With DD-RSH-CAM, we obtain for a neutral Ba vacancy in BaInTaO5 [C2/c] (32-atom cell) (remark: doubtful) a calculated widest gap near the Fermi level of 3.794 eV.